Calculated properties

crystal  symmetry  case  theory  remark  calculated band gap [eV]  experiment
Cs2V2I3Br3  P-3m1  2 + 2 superlattice  r2SCAN  not the ground state  1.54  -
GaInNAs  No. 156  -  PBE  -  0.00  -
molybdenum disulphide (MoS2)  -  2D slab  HSE06  -  2.29  -
TiVSiGe  No. 59  superlattice period 1 + 1  revTPSS  -  0.00  -
InAl3P4  No. 38  -  WC  -  1.27  -
In2TeSe  -  2D slab  HSE06  -  1.92  -
CuAu-I-type Ga2SbAs  -  superlattice period 1 + 1  PBEsol  -  0.00  GaAs0.5Sb0.5 (alloy, F-43m): band gap 0.81 eV
Mg2SSe  No. 26  -  HSE06@PBE  -  3.83  -